1. Te (space group Pm-3m): AM05 density of states within about 0.2 eV of the Fermi energy 0.555 states/eV per atom, mean Fermi velocity ⟨vF⟩ 15.93 10⁵ m/s, ħω_p (directional average) 10.96 eV, direction-averaged ρλ 6.530 10⁻¹⁶ Ω m²
2. K₂HgSiSe₄ (space group I-42m), +1.2% axial strain in the [001] direction: r2SCAN volume per atom 27.8 Å^3/atom
3. Pb₂Cd₂SSe₃ (space group Pm), [001], [010] shear strain component = +1.2%: r2SCAN energy difference ΔE with respect to the unstrained lattice 0.252 meV atom⁻¹, shear stress τ 0.265 GPa
4. Lu₂ZrInO (space group P4/mmm), lattice fixed to that of Y₂ZrInO: HSE06 calculated electronic band gap 0.00 eV
5. IrGaS (space group Pmn2₁): PBEsol CBM effective mass 0.54 m0
6. SrSnS₂ (space group Pmc2₁): rVV10 ΔEf -1.49 eV/atom
7. Ag₃AsS₂Te₂ (space group C2): r2SCAN (remark: without LO-TO splitting) maximum zone-center phonon frequency (no LO-TO splitting) 347 1/cm
8. Co₃Ga₂Ge (space group Cmmm), [100], [001] shear strain component = +3.6%: r2SCAN wavenumber of the lowest-lying optical phonon at the Brillouin zone centre (negative if imaginary) 107.8 1/cm
9. Zr2TiAuN (space group P4/mmm): PBEsol D_calc 9.159 g cm⁻³, mean nearest-neighbour distance 2.303 angstrom, a-axis lattice constant 4.432 angstrom, c 4.074 angstrom, mean distance between the titanium site and the 2 closest atoms 2.037 angstrom
10. CaMg₅P₄ (space group P-3m1), (0001)-plane biaxial strain: +2.4%: SevenNet-l3i5+D3(BJ) (machine-learned potential) energy difference ΔE with respect to the unstrained lattice 9.205 meV atom⁻¹, average of the two in-plane principal stresses (tension taken as positive) 2.983 GPa
11. AuRhO₂ (space group R-3m): M05 calculated minimum direct band gap 3.648 eV
12. TiCoAl (space group I4mm), [001] axis strained by -1.5%, remaining dimensions unchanged: r2SCAN mean nearest-neighbour distance 2.480 angstrom, shortest Ti–X distance (X in the first shell) 2.521 angstrom, longest Ti bond length in the first coordination shell 2.981 angstrom
13. NaBO2 (space group C2/c): HSE06+D3 D_calc 2.587 g cm⁻³, mean nearest-neighbour distance 1.668 angstrom, a-axis lattice constant 6.214 angstrom, b lattice parameter 8.172 angstrom, c 3.985 angstrom, β angle of the conventional unit cell 123.4 deg [experimental value: NaBO2 (hexagonal, R-3c): density = 2.464 g/cm³]
14. Pd₃SeS₅ (space group R3): rVV10 volume per atom 18.7 Å^3/atom
15. Ba2Li3Ge (space group R-3m): r2SCAN (remark: doubtful: it relaxed to a cell whose proportions differ from the given one's by over 8%) wavenumber of the lowest-lying optical phonon at the Brillouin zone centre (negative if imaginary) -97.31 1/cm
16. Cd₃Hg₂Se₅ (space group I-4m2), [100] axis strained by +2%, remaining dimensions unchanged: MACE-MPA-0+D3(BJ) (machine-learned potential) energy difference ΔE with respect to the unstrained lattice 2.271 meV atom⁻¹, longitudinal stress in uniaxial tension (+) or compression (−) 1.231 GPa
17. TeSe2 (space group C2/m), +2% uniaxial strain along [001]: optPBE-vdW wavenumber of the lowest-lying optical phonon at the Brillouin zone centre (negative if imaginary) -68.66 1/cm
18. Mg₂Li (space group C2/c): PBEsol density of states within about 0.2 eV of the Fermi energy 0.440 states/eV per atom, ħω_p (directional average) 6.427 eV, direction-averaged ρλ 11.10 10⁻¹⁶ Ω m²
19. SrMg₂CuGa (space group I4mm): r2SCAN out-of-plane (c-axis) ρλ product 11.14 10⁻¹⁶ Ω m²
20. CaSn2S3 (space group I4/mmm): PBEsol bulk modulus B 61 GPa
21. EuLa2Ga3 (space group P4/mmm): HSE06 density of states within about 0.2 eV of the Fermi energy 0.490 states/eV per atom, spin polarization P close to the Fermi level 8.32 %, polycrystalline shear modulus in the Voigt-Reuss-Hill approximation 29.68 GPa, VRH Young's modulus 73.31 GPa, elastic stiffness constant C11 69.19 GPa, elastic stiffness constant C12 35.31 GPa
22. TaMoS₃Te (space group P3m1), (0001)-plane biaxial strain: -2%: HSE06+D3(BJ) (remark: doubtful: the run may have ended in a false, metastable or unconverged electronic or spin state) highest spin moment of any atom 0.010 Bohr magnetons
23. Ir₅Cd (space group P4/mmm): optB88-vdW calculated electronic band gap 0.00 eV
24. RuIr₂Si₂ (space group P-3m1): HSE06 calculated electronic band gap 0.00 eV